First-principles data

r2SCAN on r2SCAN+rVV10 geometries run on hydroxylated wurtzite ZnO(0001), with 5.6 bridging OH per nm², surface Zn atom (bonded to 3 O; 1.5 Å below the adsorbate-free surface's top heavy atom) beside intact adsorbed MoF6, coverage 0.92 per nm² (remark: the slab has an unscreened polarization field; partly dissociated, with a bond stretched by over 18%; a bond of the surface opens) finished: Zn Bader charge (ground state) = 1.26 e, Zn Bader charge (core-hole state, incl. hole charge) = 1.81 e